Simulation summary

At the DFT (PBEsol) level, Zn2HgTe3 (I-4m2) (on the lattice of Cd2HgTe3) shows a mean distance to the closest neighbouring atom of 2.791 angstrom and an average nearest-neighbor distance at the 4-coordinate Zn site of 2.769 angstrom.
At the DFT (PBE) level, a free-standing 2D crystal of SeSnTe (using the MoSeTe cell parameters) shows a mean distance to the closest neighbouring atom of 2.990 angstrom, a vertical distance between the top and bottom atoms of 5.098 angstrom and an average nearest-neighbor distance at the 6-coordinate Sn site of 3.101 angstrom.
At the DFT (PBE) level, CuZr (R-3m, No. 166) (using the TiCu cell parameters) shows a mean distance to the closest neighbouring atom of 2.715 angstrom and an average nearest-neighbor distance at the 12-coordinate Zr site of 2.742 angstrom.
At the DFT (PBE) level, Ag2Se (I4/mmm, No. 139) ((001) plane strained biaxially by +1%, remaining dimensions unchanged) shows a mean distance to the closest neighbouring atom of 2.808 angstrom, a min. Ag–1NN distance of 2.808 angstrom and a longest Ag bond length in the first coordination shell of 2.808 angstrom.
At the DFT (PBEsol) level, CoFe4Ni3 (I4/mmm, No. 139) (+3% axial strain along [001] at fixed cross-section) shows a mean distance to the closest neighbouring atom of 2.481 angstrom, a min. Ni–1NN distance of 2.481 angstrom and a longest Ni bond length in the first coordination shell of 2.511 angstrom.
According to DFT (PBE), half-Heusler AuMnSb (using the MnPtSb cell parameters) has a mean distance to the closest neighbouring atom of 2.697 angstrom and an average nearest-neighbor distance at the 8-coordinate Au site of 2.697 angstrom.
At the DFT (PBEsol) level, ordered HgSe0.2Te0.8 (R3m, No. 160) (using the Cd5SeTe4 cell parameters) shows a mean distance to the closest neighbouring atom of 2.761 angstrom and an average nearest-neighbor distance at the 4-coordinate Hg site of 2.782 angstrom.
At the DFT (PBEsol) level, LaMg4NaSb4 (P2/m, No. 10) (using the NaMg4LaBi4 cell parameters) shows a mean distance to the closest neighbouring atom of 2.966 angstrom and an average nearest-neighbor distance at the 7-coordinate Sb site of 3.095 angstrom.
At the DFT (PBE) level, HfO4Sn (Cmmm, No. 65) (using the SnGeO4 cell parameters) shows a mean distance to the closest neighbouring atom of 1.997 angstrom and an average nearest-neighbor distance at the 6-coordinate Hf site of 2.013 angstrom.
According to DFT (PBEsol), ordered SrZr0.5Ti0.5O3 (P4mm, No. 99) (using the Ba2ZrTiO6 cell parameters) has a mean distance to the closest neighbouring atom of 2.092 angstrom and an average nearest-neighbor distance at the 12-coordinate Sr site of 2.915 angstrom.
At the DFT (PBEsol) level, FePt2 (I4/mmm, No. 139) (using the FeNi2 cell parameters) shows a mean distance to the closest neighbouring atom of 2.392 angstrom and an average nearest-neighbor distance at the 12-coordinate Pt site of 2.494 angstrom.
According to DFT (r2SCAN), NaMoSO (R3m) (+2% biaxial strain in the (0001) plane, other dimensions held) has a mean distance to the closest neighbouring atom of 2.299 angstrom, a min. Mo–1NN distance of 2.249 angstrom and a longest Mo bond length in the first coordination shell of 2.392 angstrom.